perovskite SrTiO₃/SrHfO₃ (110) superlattice, 1 and 3 cation planes in turn, stress-free, space group P21, pseudocubic axes a ≤ b by PBEsol on r²SCAN+rVV10 geometries (remark: not checked against measurements) → ⟨Z*aa⟩ of Hf 5.97 e, mean Born effective charge Z*bb of Hf 5.99 e, mean Born effective charge Z*cc of Hf 5.73 e, ⟨Z*aa⟩ of O -2.82 e, mean Born effective charge Z*bb of O -2.82 e, mean Born effective charge Z*cc of O -2.71 e